First-principles data

According to PBEsol on HSE06 geometries, a Si dopant on a Hf site complexed with a Nb dopant on a Hf site (Si_Hf–Nb_Hf) in monoclinic hafnium oxide (charge -1, spin 1, about C1 symmetry, nucleus: Hf with 7 O at 2.04 to 2.27 Å, 3.3 Å from the atom with the most spin) has an atomic spin population (Voronoi partitioning) of 0.007 electrons.

At the PBEsol on r²SCAN geometries level, dissolved Ca in NiSi2 (Fm-3m) (rich limits set by the pure elements or spontaneous vacancies, ignoring other compounds) (remark: the same calculation in r2SCAN missed its lab check) shows an activation energy for Si-vacancy-mediated diffusion at equilibrium under Ni-rich conditions, referenced to the most stable site of 0.75 eV and a Si-rich equilibrium activation enthalpy of diffusion via V_Si, with its most stable site as the zero of energy of 1.43 eV.